Calculated properties

With r2SCAN, we obtain for Y2IrPdIn4 (Amm2) a modulus of rigidity (G) of 37.0 GPa, a Young's modulus of 98.6 GPa, a Poisson's ratio of 0.33, a density ρ of 8.87 g/cc, a bulk modulus (K) of 96.4 GPa and a universal anisotropic index of 1.5. With r²SCAN+rVV10, we obtain for rhombohedral Rb3CeHo3Se8 (No. 166) a ΔH_f of -1.99 eV/atom. With r2SCAN, we obtain for V2Co3Ga2 (R-3m) a spectral reflectance R(λ) at 450 nm of 61 %, a spectral reflectance R(λ) at 550 nm of 57 %, a spectral reflectance R(λ) at 633 nm of 53 % and a spectral reflectance R(λ) at 650 nm of 53 %. Calculations on hexagonal LaMgNi8B2 (No. 191) with r2SCAN yield a La 5d orbital occupancy per atom of 2.6, a centre of gravity of the occupied La 5d states with respect to the Fermi energy of -2.71 eV, a La 4f orbital occupancy per atom of 0.3, a centre of gravity of the occupied La 4f states with respect to the Fermi energy of -1.66 eV, a Ni 3d orbital occupancy per atom of 8.8 and a centre of gravity of the occupied Ni 3d states with respect to the Fermi energy of -1.98 eV.